First-principles data

* Cd2AlNO2 (space group Cmc2_1): HSE06 enthalpy of formation -1.29 eV/atom
* Ti2RuNiAl2 intermetallic (space group P-6m2): LDA (remark: doubtful: it includes the strain energy of another functional's geometry) enthalpy of formation -0.51 eV/atom
* Cd2Al2Se5 (cadmium aluminum selenide) (space group P-3m1): PBEsol+D3(BJ) enthalpy of formation -0.60 eV/atom
* Mg5Se2Te3 (space group R3m): LAK (remark: doubtful: it includes the strain energy of another functional's geometry) enthalpy of formation -1.12 eV/atom